compound	symmetry	observed	theory	E_f [eV atom⁻¹]
strontium sulfite (SrSO₃)	P2₁/m	SrSO3 (phase not stated): formation enthalpy = -1177 kJ/mol (298 K)	DFT (LDA)	-2.70
PbTe₃	P4/nmm	-	DFT-r2SCAN	-0.16